Calculated properties

When the reaction CH3C(CH)C(CH2)CH3* → CH3C(CH)C(CH)CH3* + H* on Ru(10-11) is calculated with rev-vdW-DF2, the C-H separation at the saddle point for the dissociating bond is 1.56 Å, the rigid-slab imaginary frequency at the first-order saddle point, given as a positive number is 826 1/cm, the q_ads(TS), net Bader charge is -0.68 e and the ZPE difference between transition state and initial state is -0.09 eV.
We ran rev-vdW-DF2 on the elementary step CCHO* + * → CCO* + H* on Ir(211) and found that its C-H separation at the saddle point for the dissociating bond is 1.58 Å, its rigid-slab imaginary frequency at the first-order saddle point, given as a positive number is 602 1/cm, its q_ads(TS), net Bader charge is -0.42 e and its ZPE difference between transition state and initial state is -0.16 eV.
When cyclo[CCCH2CHCHCHCH2CH]_ad + O_ad → cyclo[CCCH2CHCHCCH2CH]_ad + OH_ad on the (111) surface of Rh is calculated with rev-vdW-DF2, the C-H separation at the saddle point for the dissociating bond is 1.45 Å, the length of the forming H-O bond in the transition state is 1.23 Å, the rigid-slab imaginary frequency at the first-order saddle point, given as a positive number is 1596 1/cm, the q_ads(TS), net Bader charge is -1.00 e and the ZPE difference between transition state and initial state is -0.18 eV.
When the elementary step CHC(O)CHO* + * → CHC(O)CO* + H* on Cu(111) is calculated with rev-vdW-DF2, the C-H separation at the saddle point for the dissociating bond is 1.54 Å, the rigid-slab imaginary frequency at the first-order saddle point, given as a positive number is 581 1/cm, the q_ads(TS), net Bader charge is -0.78 e and the ZPE difference between transition state and initial state is -0.19 eV.
When the elementary step CH2CC* + * → CHCC* + H* on Mo(321) is calculated with rev-vdW-DF2, the C-H separation at the saddle point for the dissociating bond is 1.57 Å, the rigid-slab imaginary frequency at the first-order saddle point, given as a positive number is 886 1/cm, the q_ads(TS), net Bader charge is -1.67 e and the ZPE difference between transition state and initial state is -0.14 eV.